Crystal & Symmetry & System & Functional & Remark & Result \\
\hline
rhombohedral AuSiAs & R3m & uniaxial [11$\bar{2}$0] strain of -3% & r2SCAN+SOC & - & atomic volume 22 Å³/atom \\
cubic Ta-W-Ti compound Ta$_2$WTi & Fm$\bar{3}$m & same cell size and shape as Ta$_2$WRu & r2SCAN & - & intrinsic resistivity at 300 K 18 μΩ-cm \\
tetragonal Nb-Al-Mn compound NbAl$_2$Mn$_3$ & P4/mmm & same cell size and shape as HfAl$_2$Mn$_3$ & HSE06 & without LO-TO splitting & highest phonon wavenumber at q = 0 (without LO–TO splitting) 246 1/cm \\
triclinic Ca$_2$SnGeCl$_8$ & P$\bar{1}$ & - & r2SCAN+rVV10 & doubtful & harmonic mean of the directional hole effective masses 1.289 m_0 \\